First-principles data

1. Ti5S4 (I4/m, #87): r2SCAN meta-GGA (remark: metallic, and in good metals electrons carry most of the heat) electronic thermal conductivity κ_e at 300 K estimated using the Wiedemann-Franz law 5.7 W m-1 K-1, B/G ratio 2.44, longitudinal acoustic velocity 6.19 km/s, S-wave velocity V_S 3.18 km/s, average speed of sound 3.56 km/s, Θ_D 417 K, κ_L,min 1.1 W m-1 K-1
2. Zr6CoAs2 (P-62m, #189): r2SCAN meta-GGA (remark: metallic, and in good metals electrons carry most of the heat) electronic thermal conductivity κ_e at 300 K estimated using the Wiedemann-Franz law 12 W m-1 K-1, B/G ratio 1.84, longitudinal acoustic velocity 5.60 km/s, S-wave velocity V_S 3.14 km/s, average speed of sound 3.50 km/s, Θ_D 388 K, κ_L,min 0.92 W m-1 K-1
3. Y3Ni2CuAl3 (P-62m, #189): r2SCAN meta-GGA (remark: metallic, and in good metals electrons carry most of the heat) electronic thermal conductivity κ_e at 300 K estimated using the Wiedemann-Franz law 25 W m-1 K-1, B/G ratio 2.23, longitudinal acoustic velocity 5.35 km/s, S-wave velocity V_S 2.84 km/s, average speed of sound 3.17 km/s, Θ_D 358 K, κ_L,min 0.88 W m-1 K-1
4. TaGaAs (P4/nmm): r2SCAN meta-GGA (remark: metallic, and in good metals electrons carry most of the heat) electronic thermal conductivity κ_e at 300 K estimated using the Wiedemann-Franz law 31 W m-1 K-1, B/G ratio 1.71, longitudinal acoustic velocity 5.06 km/s, S-wave velocity V_S 2.90 km/s, average speed of sound 3.22 km/s, Θ_D 374 K, κ_L,min 0.92 W m-1 K-1
5. LaCu2GeSi (I4mm): r2SCAN meta-GGA (remark: metallic, and in good metals electrons carry most of the heat) electronic thermal conductivity κ_e at 300 K estimated using the Wiedemann-Franz law 51 W m-1 K-1, B/G ratio 1.64, longitudinal acoustic velocity 5.30 km/s, S-wave velocity V_S 3.07 km/s, average speed of sound 3.41 km/s, Θ_D 391 K, κ_L,min 0.94 W m-1 K-1
6. SmNiSi2 (Cmcm, #63): r2SCAN meta-GGA (remark: metallic, and in good metals electrons carry most of the heat) electronic thermal conductivity κ_e at 300 K estimated using the Wiedemann-Franz law 38 W m-1 K-1, B/G ratio 1.71, longitudinal acoustic velocity 5.86 km/s, S-wave velocity V_S 3.36 km/s, average speed of sound 3.73 km/s, Θ_D 434 K, κ_L,min 1.1 W m-1 K-1
7. ScPt5P (P4/mmm): r2SCAN meta-GGA (remark: metallic, and in good metals electrons carry most of the heat) electronic thermal conductivity κ_e at 300 K estimated using the Wiedemann-Franz law 45 W m-1 K-1, B/G ratio 2.88, longitudinal acoustic velocity 4.53 km/s, S-wave velocity V_S 2.21 km/s, average speed of sound 2.48 km/s, Θ_D 296 K, κ_L,min 0.80 W m-1 K-1
8. Ca3AlO (Pm-3m, #221): r2SCAN meta-GGA (remark: metallic, and in good metals electrons carry most of the heat) electronic thermal conductivity at 300 K from the Wiedemann–Franz law (PBEsol) 18 W m-1 K-1, B/G ratio 1.71, longitudinal acoustic velocity 6.37 km/s, S-wave velocity V_S 3.65 km/s, average speed of sound 4.06 km/s, Θ_D 428 K, κ_L,min 0.96 W m-1 K-1
9. MoSi (Cmcm, #63): r2SCAN meta-GGA (remark: metallic, and in good metals electrons carry most of the heat) electronic thermal conductivity κ_e at 300 K estimated using the Wiedemann-Franz law 35 W m-1 K-1, B/G ratio 1.82, longitudinal acoustic velocity 7.29 km/s, S-wave velocity V_S 4.11 km/s, average speed of sound 4.57 km/s, Θ_D 564 K, κ_L,min 1.5 W m-1 K-1
10. TiW (P21/m): r2SCAN meta-GGA (remark: metallic, and in good metals electrons carry most of the heat) electronic thermal conductivity κ_e at 300 K estimated using the Wiedemann-Franz law 31 W m-1 K-1, B/G ratio 2.89, longitudinal acoustic velocity 4.94 km/s, S-wave velocity V_S 2.40 km/s, average speed of sound 2.70 km/s, Θ_D 318 K, κ_L,min 0.85 W m-1 K-1
11. BaAuIn2Si (I4mm, #107): r2SCAN meta-GGA (remark: metallic, and in good metals electrons carry most of the heat) electronic thermal conductivity κ_e at 300 K estimated using the Wiedemann-Franz law 33 W m-1 K-1, B/G ratio 2.10, longitudinal acoustic velocity 3.53 km/s, S-wave velocity V_S 1.91 km/s, average speed of sound 2.13 km/s, Θ_D 216 K, κ_L,min 0.48 W m-1 K-1
12. La6Mg23As (Fm-3m): r2SCAN meta-GGA (remark: metallic, and in good metals electrons carry most of the heat) electronic thermal conductivity κ_e at 300 K estimated using the Wiedemann-Franz law 6.6 W m-1 K-1, B/G ratio 1.79, longitudinal acoustic velocity 4.78 km/s, S-wave velocity V_S 2.70 km/s, average speed of sound 3.01 km/s, Θ_D 301 K, κ_L,min 0.64 W m-1 K-1